Cu2GeTe4Zn [I-42m, no. 121], dilute Se dopant | r2SCAN+rVV10 (remark: it replaces Te) | ΔH_sol at saturation 0.29 eV | change in volume on solute incorporation -11.2 Å³ per solute atom
(0001)-oriented GeP2Ru3Sc3 surface [P-62m, no. 189], Ru3P2 termination above Sc3Ge and, on the other side, Sc3Ge termination above Ru3P2 | r2SCAN | averaged surface energy E_surf 2.41 J m⁻² | mean direction-averaged surface stress (tensile positive) 1.8 N/m
Tb6FeBi2 [P-62m], (10-10) surface, ending in Tb over Bi and Tb | r2SCAN+rVV10 | outward displacement of the outermost Tb atoms relative to the slab centre -0.24 angstrom
Ga0.5Fe0.5N [F-43m, no. 216], random substitutional alloy | r2SCAN | mixing energy 70.0 meV/atom | mixing enthalpy interaction parameter 0.560 eV per shared site | calculated density 5.62 g/cm³ | excess volume relative to Vegard's law 1.7 %